Simulation summary

Within LDA on r2SCAN+rVV10 geometries, substitutional silicon at the Hf site in the 180° polarization domain wall lying on (100) in Pca2_1 HfO$_{2}$ (tetragonal mode preserved across the wall, polar layers in registry, charge state 0, defect at (0, 0, 0) in the nonpolar parent cell, one defect per 51 Å² of wall, wall motion with O remaining inside its cation tetrahedron) (remark: not checked against measurements; depends on the cell's width) is found to have a barrier for the same area of wall without the defect of 0.316 eV. SiFN(CH$_{3}$)$_{2}$* dissociation to N(CH$_{3}$)$_{2}$* + SiF* on NbSi$_{2}$(10$\bar{1}$2)-Si was studied in rev-vdW-DF2 (remark: this method missed its lab check; the barrier may be too low, as DFT didn't follow the whole path), where its activation barrier from the adsorbed reactant equals 0.35 eV. the Xe–Re pair (neutral atoms, isolated) (lowest state found, E(AB) − E(A) − E(B)) was studied in scalar-relativistic CCSD(T) (remark: not checked against measurements; lacks spin-orbit coupling, which matters here), where its interaction energy (1.2 Å apart) equals 145.2 eV, its interaction energy (1.3 Å apart) equals 98.00 eV, its interaction energy (1.4 Å apart) equals 66.31 eV, its interaction energy (1.5 Å apart) equals 44.95 eV, its interaction energy (1.6 Å apart) equals 30.64 eV and its interaction energy (1.8 Å apart) equals 14.67 eV. Within r2SCAN+rVV10, atomic chlorine (one atom) on a freestanding monolayer h-BN nanosheet with a single B-site vacancy (as landed) is found to have a size of the largest atomic moment that opposes the main one (in its PAW sphere) of 0.60 μB and a size of the largest atomic moment (in its PAW sphere) of 0.60 μB. Ru(Me-amd)2(CO) adsorbed on Ru(0001) (Me-amd: N,N'-dimethylacetamidinate) was studied in rev-vdW-DF2, where its shortest bond from adsorbate Ru to surface Ru equals 2.70 Å, its shortest bond from adsorbate N to surface Ru equals 2.10 Å, its shortest bond from adsorbate C to surface Ru equals 2.21 Å, its longest Ru-N bond length within the adsorbate equals 2.16 Å, its longest C-N bond length within the adsorbate equals 1.47 Å and its C-C bond length within the adsorbate equals 1.51 Å. Within HSE06 + Boltzmann transport with a constant mean free path, Hg$_{2}$AsF$_{6}$ in C2/m (r2SCAN-relaxed structure, a < c < b) (remark: the same calculation in r2SCAN missed its lab check; without dispersion, so weakly bound layers or chains may lie too far apart; so anisotropic that a polycrystal's value can lie far from the mean; numerically unsure, as it hardly conducts in one direction) is found to have an ordinary weak-field Hall coefficient at 295 K (negative if electron-like) (averaged over directions) of 21.4 ×10⁻¹⁰ m³/C. Within B3LYP-D4/C-PCM, the seventh transition state in the aqueous cleavage of the Si-N bond of SiF2-NH in the ring SiF2NH(SiH2NH)2 (a cluster model of silicon nitride) by acid hydrolysis with H3O⁺ (3 further explicit waters, etchant at 1 mol/L, associative path; at this point: Si-N breaks) is found to have a Si-N distance (bond to the leaving group) of 2.776 Å and a magnitude of the imaginary frequency of 82 cm-1. Within r2SCAN meta-GGA, a suspended (0001)-oriented film, 0.55 nm in thickness, of Pd$_{2}$Si in P$\bar{6}$2m ([1$\bar{1}$00] transport at 300 K, slab of 3 atomic layers, each face cut at a mixed Pd–Si layer 1.75 Å above the next such layer) (remark: not checked against measurements) is found to have a ballistic conductance per width (Fermi level shifted by -0.2 eV) of 2.67 G₀/nm, a ballistic conductance per width (Fermi level shifted by -0.1 eV) of 3.38 G₀/nm, a ballistic conductance per width (Fermi level shifted by +0.1 eV) of 6.41 G₀/nm and a ballistic conductance per width (Fermi level shifted by +0.2 eV) of 6.12 G₀/nm.